We ran r2SCAN+rVV10 on a 2-atom Re cluster on bare rutile TiO2(110) (lowest form found, unreacted with the surface) (remark: this method missed its lab check; depends on the slab's thickness) and found that its energy per atom relative to the bulk metal is 3.64 eV and its binding energy per atom against free atoms (positive if bound) is 4.32 eV.
We ran rev-vdW-DF2 on a supported Au_6 cluster on NH2- and NH-covered β-Si3N4(10-10) (4.5 and 4.5 per nm², respectively) (lowest form found, unreacted with the surface) (remark: the same calculation in r2SCAN+rVV10 missed its lab check) and found that its energy per atom relative to the bulk metal is 0.86 eV, its binding energy per atom against free atoms (positive if bound) is 2.51 eV, its energy to split into adsorbed clusters of 4 and 2 atoms is 0.20 eV and its energy to split into adsorbed clusters of 3 and 3 atoms is 1.51 eV.
When Re_6/ML-WS2 (ML = monolayer) (lowest form found, unreacted with the surface) is calculated with r2SCAN+rVV10 (remark: this method missed its lab check), the energy per atom relative to the bulk metal is 3.31 eV and the binding energy per atom against free atoms (positive if bound) is 4.65 eV.
We ran rev-vdW-DF2 on Nb_5 on clean GaN(10-10) (lowest form found, unreacted with the surface) (remark: the same calculation in r2SCAN+rVV10 missed its lab check; a larger cell may hold a lower, longer shape) and found that its energy per atom relative to the bulk metal is 1.44 eV.
We ran r2SCAN+rVV10 on Al_5/SiO2(101) (α-cristobalite, 2.4 OSiMe3 nm⁻², 2.4 OH nm⁻²) (lowest form found, unreacted with the surface) (remark: this method missed its lab check; may include a change of the surface itself; an atom lies within the surface; rests on an intact structure that is metastable against reacting with the surface) and found that its energy per atom relative to the bulk metal is 1.72 eV, its binding energy per atom against free atoms (positive if bound) is 2.02 eV and its energy to split into adsorbed clusters of 3 and 2 atoms is 2.95 eV.
When an adsorbed Pd5 cluster on the basal plane of monolayer 1T-SnS2 (lowest form found, unreacted with the surface) is calculated with r2SCAN+rVV10 (remark: this method missed its lab check; rests on an intact structure that is metastable against reacting with the surface; this method wrongly makes the bulk metal magnetic; the flat form isn't level), the energy per atom relative to the bulk metal is 1.09 eV.
We ran PBEsol on a 6-atom Re cluster on Si(111), with one CH3 on each top Si atom (lowest form found, unreacted with the surface) (remark: the same calculation in r2SCAN+rVV10 missed its lab check) and found that its energy per atom relative to the bulk metal is 3.59 eV and its binding energy per atom against free atoms (positive if bound) is 5.19 eV.
When W_4 cluster on the clean m-ZrO2(-111) surface (lowest form found, unreacted with the surface) is calculated with rev-vdW-DF2 (remark: the same calculation in r2SCAN+rVV10 missed its lab check), the energy per atom relative to the bulk metal is 3.02 eV and the binding energy per atom against free atoms (positive if bound) is 5.71 eV.
We ran PBEsol on a cluster of 3 rhenium atoms on hydroxylated monoclinic HfO2(-111) with 2.3 terminal OH per nm² and 2.3 bridging OH per nm² (lowest form found, including any reaction with the surface) (remark: the same calculation in r2SCAN+rVV10 missed its lab check; it reacts with the surface, and a lower structure may well be missing) and found that its energy per atom relative to the bulk metal is 3.44 eV and its binding energy per atom against free atoms (positive if bound) is 5.34 eV.
We ran rev-vdW-DF2 on Ta_4/ML-MoTe2 (ML = monolayer) (lowest form found, unreacted with the surface) (remark: the same calculation in r2SCAN+rVV10 missed its lab check) and found that its energy per atom relative to the bulk metal is 3.22 eV, its binding energy per atom against free atoms (positive if bound) is 5.03 eV and its energy to split into adsorbed clusters of 2 and 2 atoms is 5.38 eV.